First-principles data

Formula; System; Functional; Remark; ¹⁷O quadrupolar coupling constant C_Q [MHz]
low-density a-InGaZnO4 model with ρ = 5.53 g·cm⁻³; "O atom (bonded to 2 In and 1 Ga; 3.83 Å from the defect) at an O vacancy (charge +2; the missing O was bonded to 2 In, 1 Ga and 1 Zn; nearest metals Ga at 2.0 Å, Zn at 2.0 Å, In at 2.2 Å, In at 2.7 Å and In at 2.8 Å)"; HSE06 on r2SCAN geometries; "such values missed their lab check; a learned potential made the glass"; 4.60